First-principles data

According to r2SCAN+D3(BJ), oxygen-site chlorine (site 5 of 7) in LaTi$_3$O$_7$ in P2$_1$/m (1-in-28 replacement) (remark: doubtful: a missing or small moment may come from starting with too little spin, or none) has a substitution energy E$_{sub}$ of 4.14 eV.
According to HSE06, Zr substituting for La (site 3 of 3) in BaLa5Sb6 in C2/m (1 in 15) has a substitution energy E$_{sub}$ of 1.13 eV.
According to BEEF-vdW, Sn substituting for Si in Fe2Si in P-3m1 (1 in 12) (remark: doubtful: it includes the strain energy of another functional's geometry) has a substitution energy E$_{sub}$ of 2.52 eV.
According to r2SCAN+rVV10, germanium-site chromium (site 2 of 2) in alpha-Ge$_3$N$_4$ (1-in-12 replacement) (remark: doubtful: it includes the strain energy of another functional's geometry) has a substitution energy E$_{sub}$ of 0.04 eV.
At the r2SCAN+D3(BJ) level, oxygen-site hydrogen in SrSiO$_3$ in Pm$\bar{3}$m (1-in-24 replacement) shows a substitution energy E$_{sub}$ of 5.98 eV.
According to HSE06, selenium-site sulfur (site 1 of 3) in Cd$_4$Se$_3$Te in Pc (1-in-12 replacement) (remark: doubtful: it includes the strain energy of another functional's geometry) has a substitution energy E$_{sub}$ of 0.03 eV.
At the PBEsol level, manganese-site cadmium in Mn$_2$FeGe in P4/mmm (1-in-16 replacement) shows a substitution energy E$_{sub}$ of 1.78 eV.
At the r2SCAN level, Nb substituting for V in VPd4Cu3 in Pmma (1 in 4) (remark: doubtful: the cells may be in different spin or electronic states, so their differences needn't come from the stated change) shows a substitution energy E$_{sub}$ of -0.96 eV.
According to MACE-MPA-0 (machine-learned potential), Al substituting for In (site 3 of 3) in Sc4In3N7 in Imm2 (1 in 6) has a substitution energy E$_{sub}$ of -2.50 eV.
According to PBEsol, Sn substituting for In (site 1 of 6) in In3N2As in P3m1 (1 in 18) has a substitution energy E$_{sub}$ of 0.27 eV.
At the r2SCAN level, zinc-site silver in Zn$_2$WO$_4$ in C2/c (1-in-8 replacement) shows a substitution energy E$_{sub}$ of 1.16 eV.
At the PBEsol level, calcium-site lanthanum (4-fold site) in Ca$_4$PdN$_2$ in Cmcm (1-in-16 replacement) shows a substitution energy E$_{sub}$ of -0.90 eV.
At the PBEsol level, oxygen-site nitrogen in Rb$_2$BaO$_2$ in C2/m (1-in-14 replacement) shows a substitution energy E$_{sub}$ of 5.03 eV.
According to PET-OMat-S (machine-learned potential), Pb substituting for Al in CoGa4Al in I4/mcm (1 in 4) has a substitution energy E$_{sub}$ of 1.73 eV.
According to LDA, ruthenium-site silver in YRuGa$_5$ in P4/mmm (1-in-4 replacement) (remark: doubtful: it includes the strain energy of another functional's geometry) has a substitution energy E$_{sub}$ of 1.29 eV.
According to PBEsol, nickel-site silver in CoPt$_4$Ni$_4$ in I4/mmm (1-in-12 replacement) has a substitution energy E$_{sub}$ of 0.75 eV.
According to MACE-MPA-0 (machine-learned potential), Ga substituting for Ge (site 1 of 3) in Ge3Si2 in C2/c (1 in 18) has a substitution energy E$_{sub}$ of 0.20 eV.
At the LDA level, Se substituting for P in Cr6AlP in Pm-3 (1 in 4) (remark: doubtful: it includes the strain energy of another functional's geometry) shows a substitution energy E$_{sub}$ of 2.09 eV.
According to PET-OMAD-S (machine-learned potential), scandium-site indium (site 3 of 3) in Sc$_5$S$_6$ in C2/m (1-in-15 replacement) has a substitution energy E$_{sub}$ of 4.33 eV.
According to PET-OMat-S (machine-learned potential), Al substituting for In (site 1 of 2) in ScIn4GaN6 in P3 (1 in 12) has a substitution energy E$_{sub}$ of -2.82 eV.
At the HSE06 level, N substituting for O (1-fold site) in BaSrS2O8 in P-3m1 (1 in 24) (remark: doubtful: it includes the strain energy of another functional's geometry) shows a substitution energy E$_{sub}$ of 5.33 eV.
At the BEEF-vdW level, bromine-site iodine (site 2 of 2) in CaH$_2$PbO$_2$Br$_2$ in Cm (1-in-8 replacement) (remark: doubtful: it includes the strain energy of another functional's geometry) shows a substitution energy E$_{sub}$ of 0.62 eV.
According to PBEsol, tin-site hafnium in stannite Cu$_2$CdSnSe$_4$ in I$\bar{4}$2m (1-in-4 replacement) has a substitution energy E$_{sub}$ of -1.66 eV.
According to SOGGA, O substituting for N (next to 4 Hf and 2 Zr) in Hf2ZrTiN4 in P4/mmm (1 in 16) (remark: doubtful: it includes the strain energy of another functional's geometry) has a substitution energy E$_{sub}$ of -0.99 eV.